Simulation summary

* Zr5Si3B (P63/mcm), (10-10) surface: r²SCAN surface energy σ 1.79 J/m^2
* Ni₂Si₂Tb (I4/mmm), (001) surface, no spin: r²SCAN surface energy σ 1.89 J/m^2
* SmMoO4F (P21/c), (100) surface: r²SCAN surface energy σ 0.56 J/m^2
* bismuth tungstate (C2/m), (101) surface: r²SCAN surface energy σ 0.52 J/m^2